{"compound": "AgPbBi2Te4 (silver lead bismuth telluride)", "space_group": "P2/m", "system": "pressure: 2 GPa", "method": "r2SCAN meta-GGA", "remark": "doubtful", "density of states within about 0.2 eV of the Fermi level [states/eV per atom]": 0.434}
{"compound": "Nb4Al", "space_group": "Fmmm", "system": "+1.5% uniaxial strain along [001]", "method": "SCAN+rVV10", "density of states within about 0.2 eV of the Fermi level [states/eV per atom]": 0.934}
{"compound": "Zr2Cu3AgGe4", "space_group": "C222", "method": "DFT (PBEsol)", "density of states within about 0.2 eV of the Fermi level [states/eV per atom]": 0.339}
{"compound": "Hf4N (hafnium nitride)", "space_group": "Cmce", "method": "DFT (PBEsol)", "density of states within about 0.2 eV of the Fermi level [states/eV per atom]": 0.614}
{"compound": "Pt2Co2GeSi3", "space_group": "Pm", "method": "DFT-LDA", "density of states within about 0.2 eV of the Fermi level [states/eV per atom]": 0.238}
{"compound": "NbWMoSe6", "space_group": "P3m1", "system": "on the lattice of NbWMoS6", "method": "rVV10", "density of states within about 0.2 eV of the Fermi level [states/eV per atom]": 0.327, "shear modulus (Hill average) [GPa]": 56.71, "Young's modulus (Hill average) [GPa]": 145.0, "elastic constant C11 [GPa]": 231.3, "elastic constant C12 [GPa]": 75.81, "elastic constant C13 [GPa]": 60.34}
{"compound": "Zr4AlCN4", "space_group": "Imm2", "method": "DFT (PBEsol)", "density of states within about 0.2 eV of the Fermi level [states/eV per atom]": 0.235}
{"compound": "Si2Te5", "space_group": "C2/m", "method": "WC", "remark": "doubtful: it relaxed to a cell whose proportions differ from the given one's by over 8%", "density of states within about 0.2 eV of the Fermi level [states/eV per atom]": 0.285}